Q: What does r2SCAN+D3(BJ) give for triclinic Mo2O2Br7Cl (P1)?
A: The highest Gamma-point phonon wavenumber of the calculated cell is 971.6 cm-1 and the formation energy referenced to the I4 phases of MoOCl4 and MoOBr4 is 1.054 meV per atom.

Task: estimate the PBEsol result for orthorhombic ordered InP0.75Sb0.25 (Pmm2).
Answer: highest Gamma-point phonon wavenumber of the calculated cell 317.9 cm-1

Task: estimate the PBEsol result for rhombohedral GaAl2As3 (R3).
Answer: highest Gamma-point phonon wavenumber of the calculated cell 353.9 cm-1

Task: estimate the PBEsol result for cubic SrBaFr2F6 (Fm-3m).
Answer: highest Gamma-point phonon wavenumber of the calculated cell 427.7 cm-1

Q: What does PBEsol give for ZnCdHg2SeTe3 (Pmm2)?
A: The highest Gamma-point phonon wavenumber of the calculated cell is 179.5 cm-1, the formation energy referenced to the Pmm2 phases of Cd2Hg2SeTe3 and Zn2Hg2SeTe3 is 6.487 meV per atom, the isotropic shear modulus μ (Hill approximation) is 15.78 GPa, the polycrystalline Young's modulus (Hill) is 42.39 GPa, the Voigt-Reuss-Hill Poisson ratio ν_VRH is 0.343 and the polycrystalline longitudinal sound velocity is 3.086 km/s.

Q: What does r2SCAN give for trigonal BiSrAsO6 (P312)?
A: The highest Gamma-point phonon wavenumber of the calculated cell is 662.4 cm-1 and the formation energy referenced to the P-31m phases of SrBi2O6 and SrAs2O6 is 28.18 meV per atom.

Q: What does SevenNet-l3i5 (machine-learned potential) give for trigonal BiAlKH (P3m1)?
A: The highest Gamma-point phonon wavenumber of the calculated cell is 1238 cm-1.

Task: estimate the r2SCAN result for monoclinic BiMgAsO4 (Cm).
Answer: highest Gamma-point phonon wavenumber of the calculated cell 689.9 cm-1

Q: What does EAM (force field) give for FeCoNiPt (Pmmm)?
A: The highest Gamma-point phonon wavenumber of the calculated cell is 277.9 cm-1 and the formation energy referenced to the P4/mmm phases of FeCoNi2 and FeCoPt2 is -24.12 meV per atom.

Task: estimate the PET-OMat-S (machine-learned potential) result for η-manganese(II) nitride (I4/mmm) (-2.4% uniaxial strain along [001]).
Answer: highest Gamma-point phonon wavenumber of the calculated cell 588.6 cm-1

Task: estimate the PET-OMat-S (machine-learned potential) result for tetragonal MnAu2GeS4 (I-4) (on the lattice of Ag2MnGeS4).
Answer: highest Gamma-point phonon wavenumber of the calculated cell 342.3 cm-1

Q: What does HSE06 give for LiCd2InSe4 (I-42m)?
A: The highest Gamma-point phonon wavenumber of the calculated cell is 319.3 cm-1.